clean Si(111)-2×2 with adatoms, band of the antisymmetric deformation of SiH3 bonded to Si (2 modes per cell) at the reacting site after the step SiH4(g) → SiH3* + H* (at an adatom and the nearest rest atom (bare Si and bare Si)), 1.5 nm² cell
functional: r²SCAN+rVV10
remark: not checked against measurements; this method's intensities are noisy on Si and Ge, and weak ones by twofold or more; the product may have lower forms
per-cell infrared absorption intensity for light polarized normal to the surface: 0.6 km/mol